Simulation summary

When the (001) surface of NbRhPt3 (Cmcm) (3.9 Å film) is calculated with DFT-HSE06, the near-Fermi-level density of states (DOS, window half-width ≈ 0.2 eV) is 0.505 states/eV per atom.
We ran DFT-PBEsol on ordered In3Se0.5S0.5 (P2/m, #10) and found that its average volume per atom is 25.2 Å³ per atom.
We ran vdW-DF2 on the (101) surface of ZnAl2Se4 (I-42m) (4.9 Å film) and found that its ionization energy is 6.40 eV.
When a free-standing 2D crystal of SnMgGe2O6 (R3, #146) (layer count 1) is calculated with DFT (LDA) (remark: doubtful), the EA is 2.61 eV.
We ran DFT (LDA) on the (100) surface of V5Al (Cmmm) (4.3 Å film) (remark: doubtful: it includes the strain energy of another functional's geometry) and found that its surface formation energy is 2.61 J/m^2.
We ran DD-r2SCANH on a Sb atom occupying a Se lattice site (next to 2 Mg and 2 Zn) in Zn3Mg3S4Se2 (Cm, #8) (sublattice concentration 1/6) and found that its calculated largest Eg near the Fermi energy is 2.045 eV, its calculated energy gap between occupied and unoccupied states is 2.045 eV, its net spin magnetization integrated over the cell is 1 μB and its max. atomic spin moment ms is 0.506 μB.
When neutral antisite vanadium on the Ta sublattice (site 1 of 3) in VNbTa4N6 (P-6, #174) (supercell of 36 atoms) is calculated with DFT-r2SCAN, the average displacement of first-nearest-neighbor atoms away from the defect site is -0.074 Å and the largest host-atom relaxation distance is 0.074 Å.
We ran DFT-HSE06 on the (100) surface of SrPdP (I41md) (8.4 Å film) and found that its near-Fermi-level density of states (DOS, window half-width ≈ 0.2 eV) is 0.509 states/eV per atom.
When a neutral Se-on-Sn antisite in a sheet of TaSn2Se6 (27-atom cell) is calculated with r2SCAN+SOC, the workfunction is 5.23 eV.
When a neutral vacancy on the Ag sublattice (site 4 of 5) in GaZn3Ag12 (P4/mmm, #123) (32-atom supercell, referenced to the pure elements) is calculated with AM05 (remark: doubtful: it includes the strain energy of another functional's geometry), the formation energy is 0.92 eV.
When GaPt3Sr2Si4 (P-4m2, #115) is calculated with DFT-PBEsol, the near-Fermi-level density of states (DOS, window half-width ≈ 0.4 eV) is 0.371 states/eV per atom.
When a neutral Cu-on-Mn antisite in MnCu4In (P63mc) (36-atom cell) is calculated with DFT-r2SCAN, the average displacement of first-nearest-neighbor atoms away from the defect site is -0.014 Å and the largest host-atom relaxation distance is 0.075 Å.
When neutral antisite Co on the Cu sublattice in SnCuCoSc (F-43m, #216) (supercell of 32 atoms) is calculated with PBEsol+DMFT, the largest persistent d-electron local moment in the paramagnet is 0.492 μB and the maximum short-time (τ = 0) d-shell moment is 1.437 μB.
We ran HSE06+D3(BJ) on Hf3Zr2S5Se5 (Cm) and found that its calculated Eg is 1.31 eV.
We ran DFT-HSE06 on a Nb atom occupying a Ta lattice site in CoIrTa (P63/mmc, #194) (with 8.33% niobium) and found that its near-Fermi-level density of states (DOS, window half-width ≈ 0.4 eV) is 0.497 states/eV per atom.
We ran DFT-PBEsol on K substituting for Sr in SrGd2O4 (Fd-3m) (1 in 4) and found that its unit-cell edge length a is 9.861 Å, its ⟨d⟩ from the doped site to its 4 NNs is 2.532 Å and its change in average atomic volume is 0.710 %.
When B3PN2 (Cmcm, #63) is calculated with r2SCANh, the calculated Eg is 1.60 eV.
When a neutral Al interstitial in Al8Cu4La (Immm, #71) (26-atom supercell, referenced to the pure elements) is calculated with DFT (LDA) (remark: doubtful: it includes the strain energy of another functional's geometry), the formation energy is 2.14 eV.
We ran HISS on a Sb atom occupying a Te lattice site in AcCsTe2 (R-3m, #166) (with 7.14% antimony) (remark: doubtful: the cells may be in different spin or electronic states, so their differences needn't come from the stated change) and found that its calculated largest Eg near the Fermi energy is 1.208 eV and its calculated energy gap between occupied and unoccupied states is 0.992 eV.
When the (110) surface of MgHfZrZn (P4mm) (6.5 Å film) is calculated with DFT-PBEsol, the calculated Eg is 0.00 eV.
We ran DFT-PBEsol on a neutral Mn vacancy in TaMnIrRh (I-4m2) (32-atom cell) (remark: doubtful) and found that its net spin magnetization integrated over the cell is 2.505 μB.
When a free-standing 2D crystal of In2Si2Te5S is calculated with HSEsol (remark: doubtful), the ionization energy is 5.81 eV.
We ran LAK on AlZr5HfAs2 (Amm2, #38) (remark: doubtful: it includes the strain energy of another functional's geometry) and found that its enthalpy of formation is -0.72 eV per atom.
We ran DFT-r2SCAN on a Co atom occupying an As lattice site (3-fold site) in arsenic selenide (C2/m, #12) (sublattice concentration 1/12) (remark: doubtful: it includes the strain energy of another functional's geometry) and found that its substitutional energy is 0.45 eV.